DFT results

c-Si, iron–hydrogen complex (Fe(i)–H(i)), charge +1, spin 1, about Cs symmetry, nucleus: Si with 4 Si at 2.36 to 2.37 Å, 3.04 Å from the atom with the most spin; DD-PBE0 on HSE06 geometries (remark: the isotropic part lacks core polarization); isotropic part of the ²⁹Si hyperfine tensor: -10.5 MHz; A_dip(²⁹Si) (A∥ = A_iso + 2A_dip): -1.23 MHz